Computed values

HSE06 on r2SCAN geometries gives an O atom (bonded to 2 Ga and 2 Zn; 3.98 Å from the defect) at interstitial H (charge -1; as a hydroxyl; nearest metals In at 2.4 Å, In at 2.5 Å, Zn at 2.6 Å, Zn at 2.8 Å and Ga at 3.1 Å) in low-density a-InGaZnO₄ (ρ = 5.24 g/cm³) (remark: such values missed their lab check; a learned potential made the glass; metals trap two of the electrons, and in HSE06 such forms are almost never as stable as charge +1; includes a lasting rearrangement of the glass) a nuclear quadrupole coupling constant C_Q of ¹⁷O of 2.71 MHz.

PBEsol gives strontium- and silicon-codoped wurtzite AlN, with 8.33% and 8.33% of cation sites occupied, respectively (zero pressure, one Al₄₀Sr₄Si₄N₄₈ SQS) (remark: the same calculation in HSE06 missed its lab check) a calculated energy gap (counting any defect levels) of 2.72 eV.